First-principles data

When the band of the O-H stretch of hydrogen-bonded OH bonded to Si (the highest in wavenumber of 3 such; 3 modes per cell) at the reacting site after the step O-H* + HfCl4 → O-HfCl3* + HCl on 4H-SiC(0001) with one Si–OH bond at every outermost Si atom (1.0 nm² cell) is calculated with r²SCAN+rVV10 (remark: not checked against measurements; an idealized termination; the product may have lower forms), the infrared intensity (per cell, field normal to the surface) is 28 km/mol.